Computed values

At the TPSS level, Ruddlesden-Popper barium orthostannate [I4/mmm] (+1% uniaxial strain along [001], other dimensions held) shows a calculated energy gap of 2.97 eV.
According to HSE06, hexagonal Zr4Al7B [P-6m2] has an average volume per atom of 17.1 Å3/atom.